DFT results

Within LDA on r2SCAN geometries, slip on (010) with slip vector [100] in MoSi2 (molybdenum disilicide) (I4/mmm, #139) (interlayer distance across the slip plane: 1.60 Å) (remark: not checked against measurements) is found to have a unstable stacking fault energy (also relaxed sideways) of 2352 mJ/m². NiSi2 (nickel disilicide) (Fm-3m, #225) (monocrystalline with (111) top facet, current flow along [10-1], zero surface specularity) was studied in r2SCAN + a Boltzmann size-effect model (remark: not checked against measurements; its bulk resistivity comes from a calculation that missed its lab check), where its square-wire resistivity at 295 K (5 nm wide) equals 43.8 μΩ cm, its square-wire resistivity at 295 K (10 nm wide) equals 27.4 μΩ cm and its square-wire resistivity at 295 K (20 nm wide) equals 19.2 μΩ cm. An O atom (bonded to 2 In, 1 Ga and 1 Zn; 2.73 Å from the defect) at interstitial H (charge +1; as a hydroxyl; nearest metals Zn at 2.3 Å, Ga at 2.4 Å, Zn at 2.7 Å, In at 2.8 Å and Ga at 2.9 Å) in amorphous In-Ga-Zn oxide (In:Ga:Zn = 3:1:2) was studied in r2SCAN meta-GGA (remark: not checked against measurements; a learned potential made the glass; without the cell's charged background, about 0.2 eV higher per unit of positive charge; with the core hole its sign may differ), where its initial-state O 1s binding-energy shift (relative to its element's mean in the defect-free film) equals 0.59 eV and its initial-state O 1s binding-energy shift (relative to the same atom without the defect) equals 0.03 eV. the surface reaction CCHCHCHCCHCH2CO_ads → CCHCHCHCCCH2CO_ads + H_ads on single-crystal Rh(211) was studied in RPBE//rev-vdW-DF2, where its activation barrier from the adsorbed reactant equals 0.67 eV. Within B2GP-PLYP-D3(BJ)//ωB97X-D3(BJ), the gas-phase ion-pair formation e⁻ + TiH2F2 → TiH2F⁺ (rearranged) + F⁻ + e⁻ (remark: not checked against measurements) is found to have a thermochemical threshold energy at 0 K of 10.20 eV. the gas-phase dissociative ionization e⁻ + GeEtCl3 → GeEtCl2⁺ + Cl + 2 e⁻ was studied in PBE0-D3(BJ)//ωB97X-D3(BJ) (remark: not checked against measurements), where its thermochemical threshold energy at 0 K equals 11.49 eV. Within r2SCAN meta-GGA, an O atom (bonded to 1 In and 3 Zn; 3.94 Å from the defect) at interstitial H (charge +1; as a hydroxyl; nearest metals Zn at 2.5 Å, In at 2.6 Å, In at 2.7 Å, In at 2.9 Å and In at 3.2 Å) in non-crystalline In–Ga–Zn oxide with [In]:[Ga]:[Zn] = 2:1:1 (remark: such values missed their lab check; a learned potential made the glass) is found to have a quadrupole coupling C_Q of ¹⁷O of -2.49 MHz and a field-gradient asymmetry η of 0.27. Bis(dimethylamino)dimethylsilane adsorbed on a-Si3N4 with 4.3 NH2/nm² and 4.3 NH/nm² (A = 1.16 nm² per cell) was studied in transition-state theory on optB88-vdW//r2SCAN+rVV10 (remark: not checked against measurements; one patch of a glass that a learned potential made; the slab has a lower form), where its Arrhenius activation energy of molecular desorption (250 °C) equals 0.81 eV, its log10 of the rate constant of molecular desorption in s⁻¹ (150 °C) equals 8.6, its log10 of the rate constant of molecular desorption in s⁻¹ (250 °C) equals 10.4, its log10 of the rate constant of molecular desorption in s⁻¹ (350 °C) equals 11.7 and its log10 of the rate constant of molecular desorption in s⁻¹ (450 °C) equals 12.5. polar orthorhombic (Pca21) Hf0.5Zr0.5O2 with Lu on 12.5% of the cation sites and Ta on 12.5% of the cation sites (stress-free, one quasi-random Hf12Zr12Lu4Ta4O64 cell, uniform polarization reversal with oxygen crossing the cation planes, through Pbcm) was studied in HSE06 on r2SCAN+rVV10 geometries, where its calculated band gap (at the transition state) equals 5.07 eV. Within PBEsol ΔSCF on r2SCAN+rVV10 geometries, a surface Si atom (bonded to 3 Si, and to Cl of the adsorbate; 0.5 Å below the adsorbate-free surface's top heavy atom; one of 2 alike) beside intact adsorbed InCl3 on Si(100)-p(2×2) (clean, buckled dimers) (coverage = 0.85/nm2) (remark: its lab check passed, but had no case like this; partly dissociated, with a bond stretched by over 18%; at best metastable, as a reacted form is lower) is found to have a core-level Si 2p3/2 binding energy (from the vacuum level of the adsorbate-free surface, calibrated to one measured line) of 104.91 eV and a core-level Si 2p3/2 binding-energy shift (relative to the substrate's own line) of 0.57 eV. Within LC-ωPBE-D3(BJ)/SMD//B3LYP-D4, the cleavage of the Si–N bond by aqueous F⁻ in the Si(CH3)(NH2)2-NHSiH3 cluster model of SiCN (with 3 extra explicit water molecules and 1 M etchant, via an associative route) (remark: this method missed its lab check; the change with temperature is unreliable; ωB97M-V's Si-N barriers are far below those from measured etch rates) is found to have a log10 of the Eyring rate per bond in s⁻¹ (80 °C, 1 mol/L of etchant) of -3.0. A Cu substitutional on Y in Al3YN4 (Cm, #8) (ordered phase of the alloy) was studied in G0W0 from r2SCAN + r2SCAN relaxation energies (remark: less sure for a partly filled d or f shell; the host's gap may be too narrow; not converged with the cell's size; not checked against measurements), where its transition level above valence band (-1/-2) equals 3.15 eV.